Simulation summary

silicon-rich amorphous SiN:H network in which H makes up 13% of the atoms (Si$_{52}$N$_{56}$H$_{16}$ cell), reaction Si-H + HBr → Si-Br + H2 of one molecule with one Si-H bond, at one 1.49 Å bond picked as typical, with the attacked Si bonded to 2 H and 2 N, and the leaving H to 1 Si by r²SCAN+rVV10 (remark: barely checked against measurements; the glass is a bond-switching model; probably about 0.2 eV too low, to judge by coupled cluster on molecules) => transition-state energy (relative to the free gas and the empty glass) 1.31 eV, activation barrier (from the molecule's lowest state beside the bond) 0.26 eV